First-principles data

We ran GGA-PBEsol on Pd4Al3Ga3 (space group Pc) and found that its formation energy is -0.67 eV per atom.
We ran vdW-DF3-opt2 on Ba2SrBr6 (space group P-62m) and found that its bulk modulus is 34 GPa.
We ran TPSS on CoPt3GeSi3 (space group Pm) (-2.4% biaxial strain in the (010) plane) and found that its computed band gap is 0.00 eV.
When Mn5Fe2Ni3 (space group P4/mmm) is calculated with optB88-vdW (remark: doubtful: it includes the strain energy of another functional's geometry), the formation energy is 0.07 eV per atom.
We ran HSE06+D3(BJ) on C14H4Te12 (space group P-1) and found that its computed band gap is 0.87 eV.
When BaSr3SeTe3 (space group Amm2) (+1% biaxial strain in the (010) plane) is calculated with HSE06 (remark: doubtful), the mean electron effective mass is 0.37 electron masses.
When nickel molybdate (space group Cmcm) (↑↑ spin arrangement) is calculated with rVV10+U, the volume is 12.9 Å³ per atom.
We ran GGA-PBEsol on Rh3Au5 (space group I-4m2) and found that its volume is 15.6 Å³ per atom.